rev-vdW-DF2 run on CH3NC(CH3)NCH on the (0001) surface of cobalt finished: shortest C-Co distance (adsorbate C, surface Co) = 1.88 Å, shortest N-Co distance (adsorbate N, surface Co) = 1.98 Å, longest C-N bond length in the adsorbate = 1.45 Å, carbon–carbon bond length in the adsorbate = 1.49 Å
HSE06 (partly with r2SCAN force constants) + T-matrix and Boltzmann transport run on bixbyite indium(III) oxide (Ia-3), substitutional Ga impurity at the In site, In site with S6 symmetry, neutral charge state, defect concentration 1 × 10²⁰ cm⁻³ (remark: the same calculation in r2SCAN missed its lab check) finished: loss of lattice thermal conductivity (LTC) at 300 K = 2.4 %, added lattice thermal resistivity Δ(1/κL) at 300 K = 1.9 m K/kW
transition-state theory on optB88-vdW//r2SCAN+rVV10 run on bare Cu(111), bis(dimethylamino)dimethylsilane adsorbed, 0.88 nm² cell, gas at 10 Pa (remark: not checked against measurements) finished: log10(θ) at adsorption-desorption equilibrium for the intact molecule, 250 °C, reactions ignored = -7.2
r2SCAN run on C11b WSi2(110) homojunction with an interfacial oxygen coverage of 15.5 atoms/nm², stack order bottom → top, close-packed rows ∥ (remark: an idealized interface; a lower structure may exist) finished: net charge per unit area of the O from Bader analysis = -25.6 e/nm²
ωB97X-D3(BJ) run on gaseous PbMe4⁺, doublet, cation of: tetramethyllead finished: Hirshfeld charge q(Pb) = 0.68 e, least positive methyl ligand charge (Hirshfeld) = 0.02 e, highest Hirshfeld charge on any one methyl ligand = 0.25 e, Hirshfeld spin population ρ_spin(Pb) = 0.16, minimum Hirshfeld spin population on a single methyl ligand = 0.02, highest Hirshfeld spin population among the methyl ligands = 0.78
rev-vdW-DF2 run on *HCOO → *HCO + *O over W(110) (remark: the saddle has no imaginary mode on a rigid slab; the saddle is mainly another motion than the bond's breaking) finished: C-O separation at the saddle point for the dissociating bond = 1.50 Å, net QTAIM charge on the adsorbate in the transition state = -1.46 e, ZPE(TS) − ZPE(reactant state) = -0.03 eV
LAK on r2SCAN geometries run on In-Ga-Zn oxide (amorphous, 5:1:3 metal atomic ratio), Zn atom (bonded to 3 O; 3.01 Å from the defect) at interstitial H (charge +1; as a hydroxyl; nearest metals Zn at 2.3 Å, In at 2.6 Å, In at 2.7 Å, In at 2.7 Å and Zn at 3.0 Å) (remark: such values missed their lab check; a learned potential made the glass) finished: QCC C_Q for Zn-67 = 55.6 MHz
r2SCAN+rVV10 run on a 2-atom Ti cluster on α-cristobalite SiO2(101) with 4.9 F per nm² (remark: this method missed its lab check; reactions weren't searched for, so a lower one may exist) finished: relative energy of the surface-bond-cleaving geometry versus the lowest-lying intact geometry = -1.40 eV
rev-vdW-DF2 run on CH3C(C)C(C)CH3 on the (0001) surface of ruthenium (remark: this method missed its lab check) finished: E_f (vs. CH4(g), H2(g)) = 4.16 eV
harmonic transition-state theory on RPBE//rev-vdW-DF2 run on surface reaction CH2NH_ads → CH2_ads + NH_ads at the Ni/Si-terminated (111) surface of NiSi finished: log10 kf(200 °C) in s⁻¹ = 2.6, log10 kf(300 °C) in s⁻¹ = 4.6, log10 kf(400 °C) in s⁻¹ = 6.0, log10 kb (s⁻¹ per site, unit coverages) at 300 °C = 1.5, log₁₀ of the surface reaction probability per collision from the gas phase at 300 °C = -0.1
LAK + Boltzmann transport with a constant mean free path run on K2Au3 (Immm), r2SCAN structure, axes a < b < c (remark: the same calculation in r2SCAN missed its lab check; so anisotropic that a polycrystal's value can lie far from the mean) finished: Hall carrier concentration nH at 295 K (from the magnitude of the mean RH) = 1.65 ×10²² cm⁻³, ratio of Hall mobility to mean free path (in nm) at 295 K = 1.38 cm2/V·s
r2SCAN + T-matrix and Boltzmann transport run on β-silicon nitride, Zn interstitial defect, defect charge +2, concentration 1e20 cm⁻³, carrier-phonon scattering not included (remark: this method missed its lab check on dopants that give free carriers; the defect's scattering is probably a little low; this method makes the pure crystal's conductivity far too high; rough, as an atom is too loosely held to be harmonic) finished: mode-averaged phonon-defect scattering rate at ν = 2 THz = 0.88 ns⁻¹, mode-averaged phonon-defect scattering rate at ν = 3 THz = 6.9 ns⁻¹, mode-averaged phonon-defect scattering rate at ν = 4 THz = 110 ns⁻¹, mode-averaged phonon-defect scattering rate at ν = 6 THz = 37 ns⁻¹, mode-averaged phonon-defect scattering rate at ν = 8 THz = 45 ns⁻¹, mode-averaged phonon-defect scattering rate at ν = 12 THz = 47 ns⁻¹